First-principles data

Crystal & Space group & Theory & Remark & Energy of mixing ΔE$_{mix}$ (reference states: ZrSiO$_{4}$ and HfSiO$_{4}$, both in space group I41/amd) [meV atom⁻¹] \\
\hline
HfZrSi$_{2}$O$_{8}$ & I$\bar{4}$m2 & r2SCAN meta-GGA & doubtful: it includes the strain energy of another functional's geometry & 0.605 \\